compound; system; method; average AIM (Bader) charge of Sc [e]; average AIM (Bader) charge of Hf [e]; average AIM (Bader) charge of Zr [e]; average AIM (Bader) charge of O [e]
Pca2₁ Hf0.5Zr0.5O2 with 6.25% Sc on cation sites, compensated by vacancies on 1.56% of O sites; epitaxially strained to the (111) plane of the polar phase at -1% biaxial strain, in its own lowest-energy orientation, single Hf15Zr15Sc2O63 SQS; r2SCAN+rVV10; 2.11; 2.73; 2.69; -1.35